Computed values

crystal & case & method & remark & result \\
\hline
Al on Si's site near the interface of SiO2 on the polar faces of 4H-SiC & 3.2 Å into the 4H-SiC from interface 1, the Si face, (0001), of 4H-SiC against SiO2 & HISS & one site in one model; the same calculation in HSE06 missed its lab check & 0/-1 trap level above the valence band edge of 4H-SiC 0.21 eV \\
vacant C site near the interface of Al2O3 on 4H-SiC(0001) & 1.4 Å from the Al2O3/4H-SiC(0001) interface (Si face, interface 1), on the SiC side, site bonded to 4 Si & HISS & one site in one model; the same calculation in HSE06 missed its lab check & 0/-2 trap level above the valence band edge of 4H-SiC 3.34 eV \\